[rev-vdW-DF2] the reaction Ti(N(CH3)2)Cl2* → TiCl2* + N(CH3)2* on N/Ti-terminated TiN(100): breaking Ti-N bond distance at the TS = 3.40 Å, modulus of the imaginary harmonic frequency of the transition structure on a rigid slab = 151 cm-1, Q_ads^TS (Bader, net) = -0.65 e, ZPE correction to Ea,fwd = -0.04 eV